{"formula": "tetragonal LaRh2GeSi", "sg": "#107", "xc": "r²SCAN", "elastic modulus c11 [GPa]": 231, "elastic modulus c12 [GPa]": 103, "elastic modulus c13 [GPa]": 87.6, "elastic modulus c33 [GPa]": 155, "elastic modulus c44 [GPa]": 90.3, "elastic modulus c66 [GPa]": 109}
{"formula": "triclinic Ag5Cl2F5", "sg": "#2", "xc": "r²SCAN", "ħω_p [eV]": 0.43, "RMS Fermi velocity [×10⁵ m/s]": 0.98, "ρ0λ product [×10⁻¹⁶ Ω m²]": 298, "smallest intraband plasma frequency [eV]": 0.22, "max. plasma freq. [eV]": 0.60, "product of resistivity and electron mean free path along the most favourable axis [×10⁻¹⁶ Ω m²]": 169}
{"formula": "CdGaIO6", "sg": "P-31c", "xc": "HSE06", "calculated energy gap [eV]": 3.43}
{"formula": "rhombohedral RbZn2(BO3)Br2", "sg": "#155", "xc": "r²SCAN", "number of 2p electrons per oxygen atom in filled states": 5.2, "mean energy of the filled oxygen 2p states measured from the valence band edge [eV]": -3.01, "number of 4p electrons per bromine atom in filled states": 5.7, "mean energy of the filled bromine 4p states measured from the valence band edge [eV]": -0.80}
{"formula": "monoclinic intermetallic PtAu2Sn2Bi2", "sg": "#12", "xc": "HSE06", "calculated band gap with SOC [eV]": 0.00}
{"formula": "monoclinic C8H9F8N4NiP", "sg": "#15", "xc": "r²SCAN+rVV10", "K0 [GPa]": 35}
{"formula": "gamma-lithium iron(III) oxide", "sg": "#141", "xc": "r²SCAN+U shifted to the HSE06 gap", "threshold energy for direct absorption of 1 per micrometer [eV]": 3.55, "calculated blueshift of the absorption onset from the bandgap [eV]": 0.13, "threshold energy for direct absorption of 10 per micrometer [eV]": 3.70, "direct absorption coefficient at 589 nm [per μm]": 0.00, "theoretical maximum power conversion efficiency of a 0.5 μm thick solar cell from direct absorption [%]": 1.0}
{"formula": "tetragonal intermetallic CaScPt2Ga", "sg": "#119", "xc": "r²SCAN", "L* (CIELAB colour)": 70, "CIELAB a* (+ red, − green)": -3, "b* coordinate in CIELAB colour space": 4, "C*ab": 5}
{"formula": "rhombohedral Sc3VO6 (scandium vanadium oxide)", "sg": "#148", "xc": "GW (G₀W₀@r²SCAN)", "calculated energy gap [eV]": 2.22}
{"formula": "orthorhombic intermetallic CoNi5Pt6", "sg": "#71", "xc": "r²SCAN", "mean atomic volume [Å^3/atom]": 13.2}
{"formula": "rhombohedral intermetallic BaRh2Zn", "sg": "#160", "xc": "r²SCAN", "position of the reflectivity dip [nm]": 440, "R_min at the reflectivity dip [%]": 44}
{"formula": "cubic CoHf6Br15 (cobalt hafnium bromide)", "sg": "#229", "xc": "r²SCAN+rVV10", "VB1–VB2 splitting [eV]": 0.00}
{"formula": "hexagonal intermetallic EuAg2Al3", "sg": "#191", "xc": "r²SCAN", "ε″ (interband, 0.5 eV)": 103, "ε″ (interband, 0.75 eV)": 34, "ε″ (interband, 1 eV)": 20, "ε″ (interband, 1.25 eV)": 20, "ε″ (interband, 1.5 eV)": 24, "ε″ (interband, 2 eV)": 27}
{"formula": "orthorhombic intermetallic CoPt3", "sg": "#47", "xc": "r²SCAN", "partial DOS of Co 3d states at EF per eV and Co atom": 0.97, "partial DOS of Pt 5d states at EF per eV and Pt atom": 0.73}
{"formula": "orthorhombic intermetallic Zr5Zn3", "sg": "#65", "xc": "r²SCAN", "unscreened Drude plasma frequency ħω_p [eV]": 2.96, "minimum principal-axis bare plasma energy ħω_p,min [eV]": 2.53, "lowest plasmon frequency [eV]": 15.11, "plasmonic FOM (−Re ε/Im ε) at 633 nm": 0.28, "αs (opaque sample) [%]": 39, "visible transmittance T_vis at a film thickness of 10 nm [%]": 24}
{"formula": "monoclinic Cs2NaLi3Sb2 (cesium sodium lithium antimonide)", "sg": "#6", "xc": "HSE06", "calculated Eg^dir [eV]": 1.32, "calculated band gap with SOC [eV]": 1.25, "calculated Eg^dir (with SOC) [eV]": 1.25}